First-principles data

NH3_ads + O_ads → NH2_ads + OH_ads on the Si termination of hexagonal MoSi2(10-11); RPBE//rev-vdW-DF2 (remark: a lower minimum lies just before the saddle); E_TS − E_IS, with the reactants adsorbed separately as the initial state: 0.17 eV
amorphous In-Ga-Zn-O (In:Ga:Zn = 1:1:4), Zn atom (bonded to 4 O; to 5 O without the defect; 2.69 Å from the defect) at interstitial H (charge +1; as a hydroxyl; nearest metals Ga at 2.5 Å, Zn at 2.5 Å, Zn at 2.6 Å, Zn at 2.7 Å and In at 2.8 Å); LAK on r2SCAN geometries (remark: such values missed their lab check; a learned potential made the glass); ⁶⁷Zn quadrupole coupling C_Q (eQV_zz/h): 16.9 MHz
freestanding HfO2 membrane with (001) faces and 6 cation layers, derived from the monoclinic P21/c polymorph, 2×1 cell, bare, doped with 2 Al for Hf and 1 O vacancy per 53 Å² cell, dopants in the second cation layer; one-shot HSE06 on r2SCAN+rVV10 orbitals and geometries (remark: not checked against measurements); energy of solution with corundum consumed and monoclinic HfO2 released: 0.807 eV per Al
bare C54-TiSi2(001), reacted NO (split into N (on Si and Ti) and O (on Si and Ti)), coverage 0.64 per nm²; r2SCAN on r2SCAN+rVV10 geometries (remark: the thin slab distorts; the surface is metastable, as it has a lower form; other products may be lower); WF after adsorption: 3.85 eV